Calculated properties

[WC] HfO2 (space group P42/nmc), (100) surface, 3.6 Å film: ionization potential = 6.16 eV
[DFT-PBEsol] B2 ScRu (space group Pm-3m), (110) surface, 13.4 Å film: work function φ = 4.22 eV
[BLYP] theta-Al2O3, (0 0 1) slab, slab thickness = 16.5 Å (remark: doubtful: it includes the strain energy of another functional's geometry): γ_surf = 1.47 J/m^2; vs observed: Al2O3 (phase not stated): mean surface energy 0.9 J/m²
[RPBE] trigonal GaAlNP (space group P3m1, trigonal), (11-20) slab, slab thickness = 10.6 Å: computed Eg (direct) = 0.524 eV
[DFT-PBEsol] hexagonal ordered CdTe0.75Se0.25 (space group P63mc, hexagonal): CdTe–CdSe mixing energy (P63mc endmembers as reference) = 5.939 meV per atom
[revTPSS] PbGeSSe (space group Pmn21), (100) surface, 8.1 Å film: ionization potential = 4.64 eV
[DFT-PBE] Co2GaSn (space group P4/mmm), (110) surface, 6.4 Å film: work function φ = 4.54 eV
[PET-OMAD-S (machine-learned potential)] rhombohedral AlBN2 (space group R3m, rhombohedral): formation enthalpy = -1.06 eV/atom
[DFT-r2SCAN] ScHfCu2 (space group P4/mmm), (110) surface, 11.3 Å film: γ_surf = 1.65 J/m^2
[DFT-PBEsol] rhombohedral Sc2CO (space group R-3m, rhombohedral): formation enthalpy = -2.00 eV/atom
[LDA (VWN)] PtSn4 (space group Ccce): mean density of states in a window of roughly ±0.2 eV centred on EF = 0.355 states/eV per atom
[DFT-r2SCAN] rhombohedral TiTaRu4Al2 (space group R-3m, rhombohedral), (11-20) slab, slab thickness = 6.4 Å (remark: doubtful: it includes the strain energy of another functional's geometry): γ_surf = 2.74 J/m^2
[DFT-PBEsol] monoclinic RuCoSi2 (space group P21, monoclinic), (1 0 0) slab, slab thickness = 9.1 Å: mean nearest-neighbor separation = 2.301 Å, slab thickness between the outermost nuclei = 7.937 Å, shortest interatomic contact = 2.283 Å
[DFT-PBE] rocksalt CdO (remark: doubtful): mean density of states in a window of roughly ±0.2 eV centred on EF = 0.045 states/eV per atom
[r²SCAN+D3(BJ)] monoclinic HfSn2SSe5 (space group Cm, monoclinic), isolated sheet, layer number N = 1: mean nearest-neighbor separation = 2.652 Å, vertical height h between the lowest and highest atoms = 3.216 Å, a = 3.765 Å, unit cell dimension b = 19.76 Å
[PET-MAD-S 1.6 (machine-learned potential)] tetragonal ordered Al0.75In0.25 (space group I4/mmm, tetragonal), Pb_Al center (site 2 of 2), 1 out of 24: substitution energy = 0.78 eV